Computed values

YSc5N6 in #12, (10-1) surface; DFT (r2SCAN); surface energy 1.27 J/m2
Ti2Mn4Al3 in #164, (02-23) surface; DFT (r2SCAN); surface energy 1.73 J/m2
Nd2MnGaO6 in P21/c, (111) surface; DFT (r2SCAN); surface energy 1.16 J/m2
ScMg2Pt in #63, (001) surface; DFT (r2SCAN); surface energy 0.99 J/m2
Zr4GaN2 in P63/mmc, (0001) surface; DFT (r2SCAN); surface energy 2.03 J/m2
MnIrO4 in #109, (100) surface; DFT (r2SCAN); surface energy 1.42 J/m2
Mg3CdS4 in #65, (021) surface; r²SCAN+rVV10; surface energy 0.59 J/m2
ZrFe6Ge6 in #191, (0001) surface; DFT (r2SCAN); surface energy 1.37 J/m2
KGeO(AsO4) in #64, (001) surface; DFT (r2SCAN); surface energy 0.18 J/m2
Ca2Ga2GeO7 in #4, (001) surface; r²SCAN+rVV10; surface energy 1.35 J/m2
Hf7WO16 in P1, (010) surface; DFT (r2SCAN) (remark: may be polar); surface energy 1.49 J/m2
Pd4S in #114, (210) surface; RPBE; surface energy 0.81 J/m2
Sr7W4O19 in C2/m, (20-1) surface; DFT (r2SCAN); surface energy 0.71 J/m2
Zr2Zn2In in #65, (041) surface; DFT (r2SCAN); surface energy 1.55 J/m2
Ca2Fe2N3 in #12, (11-1) surface; DFT (r2SCAN); surface energy 1.00 J/m2
Mo2O5 in I-4, (110) surface; DFT (r2SCAN); surface energy 0.83 J/m2
ZrNi4As2 in #136, (201) surface; r²SCAN+rVV10; surface energy 1.93 J/m2
CePtSi2 in #63, (110) surface; DFT (r2SCAN); surface energy 1.37 J/m2
Pt3Cd in #65, (001) surface; DFT (r2SCAN); surface energy 1.45 J/m2
WMo7 in #166, (21-31) surface; DFT (r2SCAN); surface energy 3.40 J/m2
FeB in Cmcm, (111) surface; DFT (r2SCAN); surface energy 2.17 J/m2
SnSiTe3 in #162, (0001) surface; r²SCAN+rVV10; surface energy 0.16 J/m2
Ba2(O2)F2 in C2/m, (111) surface; DFT (r2SCAN); surface energy 0.40 J/m2
Sr4PI5 in #12, (100) surface; DFT (r2SCAN); surface energy 0.10 J/m2